DFT results

With LDA, we obtain for a (100) slab of Mg$_{3}$SSe$_{2}$ [Immm] (3.8 Å film) a calculated minimum direct band gap of 1.984 eV. Calculations on the H$_{\mathrm{i}}$[0] defect in Rb$_{2}$ScInCl$_{6}$ [R$\bar{3}$] (30-atom cell) with HSE (remark: doubtful: the result may have an error that comes from the set-up or the analysis) yield a max. atomic spin moment m$_{s}$ of 0.149 μB.